Computed values

W(CH3)2* → W(CH3)* + CH3* on Si-terminated tetragonal WSi2(112); optB88-vdW//rev-vdW-DF2 (remark: the same calculation in rev-vdW-DF2 missed its lab check; no saddle, as the path falls straight to the products; the top lies below the separated reactants or products); barrier along the proposed path, relative to the adsorbed reactant: -0.14 eV
Ir/Ir(111), single adatom at an A-type step with alternating Ir and Ag edge atoms; transition-state theory on RPBE with r2SCAN+rVV10's prefactor (remark: the same calculation in r2SCAN+rVV10 missed its lab check on barriers; the adatom is metastable, as it's lower once it enters or rearranges the surface; the added element's arrangement is assumed); edge-diffusion jump rate per path along the base of the step at 25 °C: 4.9e-08 s⁻¹; edge-diffusion jump rate per path along the base of the step at 100 °C: 0.00047 s⁻¹; edge-diffusion jump rate per path along the base of the step at 250 °C: 17 s⁻¹; edge-diffusion jump rate per path along the base of the step at 400 °C: 5500 s⁻¹
W(CO)6 adsorbed on dried amorphous SiO2, with strained, exposed Si and 1.4 free OH per nm², coverage 0.69 per nm², intact; r2SCAN+rVV10 (remark: one small patch, and a learned potential made the glass; the surface is metastable, as it has a lower form); net atoms-in-molecules (Bader) charge on the adsorbate: -0.01 e; ΔE_vac on adsorption: 0.07 eV
gaseous GeH(SiH3), name: hydrido(silyl)germanium; ωB97X-D3(BJ); germanium–hydrogen distance (centre to ligand): 1.587 angstrom; Ge–Si distance: 2.428 angstrom; angle between the Ge–H and Ge–Si bonds: 88 °
Ni2ScAl (Fm-3m, #225), r2SCAN-relaxed structure; LAK + Boltzmann transport with a constant mean free path (remark: the same calculation in r2SCAN missed its lab check); ordinary Hall effect (OHE) coefficient at 295 K (weak field, negative for electrons): 1.29 ×10⁻¹⁰ m³/C
Si(100)-(2×1) passivated with one H per dimer atom (two per dimer), etch step Cl2(g) → Cl (on a further Si) + Cl (on the site's own Si and its neighbour Si), with the surface's Si-Si (the named bond) parted (the first reaction of Cl2 near the Si-Si dimer bond of (*Si)2(*SiH)SiCl), surface area of 1.18 nm² per cell; RPBE//r2SCAN+rVV10 (remark: r2SCAN+rVV10 missed its lab check on barriers; another bond may react more easily); activation energy from the adsorbed state: 0.52 eV; ETS relative to the separated reactants: 0.64 eV; activation energy of the reverse reaction: 1.31 eV; max_(i<j) (Ej − Ei) along the reaction path: 0.64 eV
amorphous In-Ga-Zn-O (In:Ga:Zn = 3:2:1), O atom (bonded to 1 In, 2 Ga and 1 Zn at 1.91 to 2.12 Å), sample 1, generated by quenching, no defect introduced; LAK on r2SCAN geometries (remark: such values missed their lab check; a learned potential made the glass); ¹⁷O quadrupole coupling constant (C_Q): 2.46 MHz
W (110), bare, reaction C2H5O* → C2H4 + OH* at a full inhibitor layer of ethanol (bound by EtOH → C2H5O* + ½ H2; 6.7 per nm²), A = 1.48 nm² per cell; transition-state theory on r2SCAN+rVV10 (remark: this method missed its lab check on layers' densities and losses; with estimated vibrations); log10 A_fwd (pre-exponential in s⁻¹, T = 250 °C): 13.6; common logarithm of the forward-reaction rate coefficient in s⁻¹ at 250 °C: 3.9
tetragonal rutile tin dioxide, H replacing O, charge state +1, free-carrier scattering neglected, defect concentration 1 × 10²⁰ cm⁻³, directionally averaged; PBEsol (partly with r2SCAN force constants) + T-matrix and Boltzmann transport (remark: the same calculation in r2SCAN missed its lab check on dopants that give free carriers; the defect's scattering is probably a little low; rough, as a distortion around the defect is nearly unstable); reduction in lattice thermal conductivity at 300 K: 31 %; added lattice thermal resistivity Δ(1/κL) at 300 K: 12 m K/kW
amorphous Al2O3 surface with an OH density of 7.2 nm⁻², reaction O-H* + Hf(NMe2)4 → O-Hf(NMe2)3* + HNMe2 (Hf(NMe2)4 = tetrakis(dimethylamido)hafnium) at a full inhibitor layer of acetylacetone (enol) (bound by Hacac + OH* → C5H7O2* + H2O; 3.6 per nm²), less one molecule per cell,, A = 1.11 nm² per cell; optB88-vdW//r2SCAN+rVV10 (remark: not checked against measurements; one patch of a glass that a learned potential made; the slab has a lower form); E(adsorbed products) − E(separated reactants): 0.15 eV
complex formation equilibrium C3H4N2 + [Cu(C3H4N2)(H2O)4]²⁺ ⇌ [Cu(C3H4N2)2(H2O)3]²⁺ + H2O in aqueous medium, ligand, in any protonation state: imidazole; ωB97M-V/SMD//B3LYP-D4 with 12 explicit outer waters (remark: this method missed its lab check; the method's mean absolute error on like measurements is 1.8 log units); log10 of the stability constant at 25 °C: 4.9; standard reaction free energy ΔG° at 25 °C: -28.2 kJ mol⁻¹
gold (Au) (Fm-3m, #225), free-standing [111] NW (diameter 0.56 nm), 10 atoms per unit cell, T = 300 K, transport along the wire axis; PBEsol on rescaled r2SCAN geometries (remark: not checked against measurements; partly reconstructed from the ideal cut); ballistic-limit conductance (chemical potential shift Δμ = -0.2 eV): 2.97 G₀; ballistic-limit conductance (chemical potential shift Δμ = -0.1 eV): 2.99 G₀; ballistic-limit conductance (chemical potential shift Δμ = +0.1 eV): 3.00 G₀; ballistic-limit conductance (chemical potential shift Δμ = +0.2 eV): 2.88 G₀
a-InGaZnO4 obtained at a quenching rate of 270 K ps⁻¹, O atom (bonded to 2 Ga and 2 Zn; to 2 Ga and 1 Zn without the defect; 2.74 Å from the defect) at interstitial H (charge -1; as H on metal; nearest metals Ga at 1.6 Å, Zn at 3.0 Å, In at 3.0 Å, Zn at 3.1 Å and Ga at 3.2 Å); r²SCAN (remark: such values missed their lab check; a learned potential made the glass; usually not the lowest form at this charge; includes a lasting rearrangement of the glass); ¹⁷O quadrupole coupling constant (C_Q): -3.08 MHz; η (EFG): 0.89
elementary step *NH → *H + *N on the Si-terminated (110) surface of Mo5Si3; rev-vdW-DF2 (remark: not checked against measurements); reaction energy E_rxn, non-interacting separate adsorbates: 0.24 eV
Si(001)-(2×1):H surface, apart from the reacting sites, reaction SiH2Cl2(g) → SiH2Cl* + Cl* (dissociative adsorption; SiH2Cl goes to the Si atom and Cl to the Ge atom) at neighbouring atoms of two dimers in one row (bare Si and bare Ge), A = 2.36 nm² per surface cell; HSE06-D3(BJ)//r2SCAN+rVV10 (remark: not checked against measurements); E_ads before reaction (negative = bound): -0.55 eV; energy of reaction, from isolated reactants to product: -2.16 eV; energy change from the separated reactants to the product, at the best site located: -2.59 eV
gas-phase reaction [CuCl]2 → 2 CuCl; r2SCAN-D4//PBE0-D3(BJ) (remark: not checked against measurements); enthalpy change of dissociation at 298 K: 226.5 kJ mol⁻¹
AsH3 on bare NiSi(010), Miller indices referred to the Pnma cell with b as the short axis, associative (non-dissociative) adsorption at 0.89 nm⁻²; RPBE (remark: not checked against measurements; the thin slab distorts; the surface is metastable, as it has a lower form; at best metastable, as a reacted form is lower in r2SCAN+rVV10); ΔE_ads (negative means binding): -0.40 eV
amorphous indium-gallium oxide (1:1 In:Ga), O atom (bonded to 3 In and 1 Ga; 3.62 Å from the defect) at an O vacancy holding two H (charge +2; as one H on metal and a hydroxyl; the missing O was bonded to 2 In and 1 Ga; nearest metals Ga at 1.9 Å, In at 2.3 Å, In at 2.3 Å, Ga at 3.6 Å and In at 3.7 Å); HSE06 on r2SCAN geometries (remark: such values missed their lab check; a learned potential made the glass); ¹⁷O quadrupole coupling constant (C_Q): 2.39 MHz
C at an interstitial site of the asymmetric (1 -5 5)/(-7 -1 1) grain boundary (Σ17, 61.9°) in fluorite CoSi2, rank 3 among 107 sites, lowest MLIP energy first, solute density 0.99 nm⁻²; r²SCAN (remark: may depend on the cell's size); minimum C-Si internuclear distance: 1.83 angstrom; Voronoi volume of the C solute: 10.9 Å³
amorphous In-Ga-Zn oxide (In:Ga:Zn = 2:1:2), nearest metal to an H on metal at an O vacancy holding one H (charge -1; with two electrons trapped on metals); HSE06 ΔSCF on r2SCAN geometries (remark: not checked against measurements; a learned potential made the glass; most sites may ionize in a larger cell; some sites aren't minima in HSE06; some sites include a lasting rearrangement of the glass; most sites are probably less stable than at charge +1); intersite spread in the chemical shift of the In 3d photoelectron binding energy (1σ, restricted to the 5 sites where that atom is In): 0.20 eV
two-atom system of uncharged Si and Sb in free space, putative electronic ground state; scalar-relativistic r2SCAN (remark: the basis may hold a barely bound electron too tightly); ε_HOMO(R = 0.4 Å): -0.89 eV
Ru (0001), bare, reaction SiH3(NiPr2) → SiH3* + NiPr2* (SiH3(NiPr2) = (diisopropylamino)silane) at a full inhibitor layer of butanethiol (bound by BuSH → C4H9S* + ½ H2; 5.7 per nm²), less one molecule per cell,, cell footprint 1.57 nm², gas pressure set to 10 Pa; transition-state theory on optB88-vdW//r2SCAN+rVV10 (remark: not checked against measurements; from a constrained structure, not a true saddle; the final products' energy is unknown; the inhibitors move aside, over an unknown barrier; with estimated vibrations); log₁₀ of the net reaction rate per surface site (s⁻¹) at 150 °C, side reactions ignored: -28.7; log₁₀ of the net reaction rate per surface site (s⁻¹) at 250 °C, side reactions ignored: -23.4; log₁₀ of the net reaction rate per surface site (s⁻¹) at 350 °C, side reactions ignored: -19.8
P_Se in a puckered GeSe single layer without substrate; dielectric-dependent range-separated hybrid r2SCAN (remark: such values missed their lab check); acceptor level (-1/0) above Ev: 0.98 eV; acceptor level (-1/0) below Ec: 1.68 eV; ε(0/-1) − E_vac: -4.54 eV
amorphous In-Ga-Zn-O (In:Ga:Zn = 4:1:1), O atom (bonded to 3 In and 1 Ga; 2.25 Å from the defect) at interstitial H (charge -1; as H on metal; nearest metals In at 1.7 Å, In at 2.1 Å, In at 3.1 Å, Ga at 3.2 Å and Ga at 3.4 Å); LAK on r2SCAN geometries (remark: such values missed their lab check; a learned potential made the glass; usually not the lowest form at this charge); ¹⁷O quadrupole coupling constant (C_Q): 1.92 MHz
amorphous In-Ga-Zn oxide (In:Ga:Zn = 1:3:6), O atom (neighbours Zn at 1.91 Å (which has 4 O), Zn at 1.92 Å (4 O), Zn at 2.02 Å (4 O), Zn at 2.16 Å (4 O); 2.51 Å from the defect) at an O vacancy holding two H (charge 0; as two H on metals; the missing O was bonded to 1 Ga and 3 Zn; nearest metals Ga at 1.9 Å, Zn at 2.0 Å, Zn at 2.0 Å, Zn at 2.3 Å and Ga at 3.4 Å); r2SCAN ΔSCF (remark: not checked against measurements; a learned potential made the glass); O 1s XPS binding energy shift vs. the mean over O atoms in the defect-free film: -0.58 eV
gaseous EtNH2, name: ethylamine; r2SCAN-D4//ωB97X-D3(BJ); first adiabatic ionization energy: 8.48 eV
amorphous Si3N4, surface groups: 4.3 NH2/nm² + 4.3 NH/nm², MoO2Cl2 adsorbed on a full inhibitor layer of pivalic acid (bound by tBuCOOH + NH2* → C5H9O2* + NH3; 3.4 per nm²), cell footprint 1.16 nm², gas pressure set to 10 Pa; transition-state theory on optB88-vdW//r2SCAN+rVV10 (remark: not checked against measurements; one patch of a glass that a learned potential made; the slab has a lower form; with estimated vibrations); log10 of the equilibrium fractional coverage of the molecular (non-dissociated) precursor state at 400 °C, ignoring its reactions: -10.2
dissociative electron ionisation of an isolated WOBr3 molecule into WOBr2⁺, atomic bromine and 2 outgoing electrons; PBE0-D3(BJ)//ωB97X-D3(BJ) (remark: not checked against measurements); 0 K thermochemical threshold energy: 11.70 eV
monoclinic zirconium dioxide, Si diffusing interstitially, path: the lowest for long-range travel within one plane, charge +4; GGA-PBEsol (remark: not checked against measurements); lowest principal value of the elastic dipole difference, saddle point minus orientation-averaged ground state (positive = expansive): -18.5 eV; intermediate principal value of the saddle-point elastic dipole tensor relative to the orientation-averaged ground state (positive = expansive): 4.5 eV; largest eigenvalue of ΔPij = Pij(saddle) − ⟨Pij(ground state)⟩ averaged over orientations (positive for lattice expansion): 14.6 eV
one N atom replacing one O atom in amorphous In-Ga-Zn oxide (In:Ga:Zn atomic ratio 1:4:1), O site, pre-defect bonds to Ga of 1.83/1.92/2.15 Å, EF = EC, vs. ½N2 and ½O2; HSE06 (remark: a learned potential made the glass; not checked against measurements, and a related check on crystals missed; one site in one model; includes a lasting rearrangement of the glass); energy required to form the defect in charge state +1: 5.55 eV
Pca2_1 HfO2 (111) slab in vacuum (5 cation layers), P ∥ c, 3 NH3(ads) per face, 45 Å² cell; one-shot HSE06 on r2SCAN+rVV10 orbitals and geometries (remark: not checked against measurements; the lowest empty level may be a vacuum state; sensitive to the arrangement of H; the k-mesh can miss a band edge); EA of the positively polarized surface: 0.66 eV; EA of the negatively polarized surface: 2.25 eV; calculated band gap Eg (counting any surface states): 2.9 eV
oxygen interstitial (O_i) in a-In-Ga-Zn-O with In:Ga:Zn = 1:3:2, at a site where it rests at charge 0 as a peroxide ion, with O bonded to Ga at 1.87 Å, Zn at 2.03 Å, and O bonded to Zn at 2.13 Å, In at 2.20 Å, Fermi level at the conduction band minimum, against ½O2; HISS (remark: a learned potential made the glass; not checked against measurements, and a related check on crystals missed; one site in one model); energy required to form the defect in charge state -2: -2.09 eV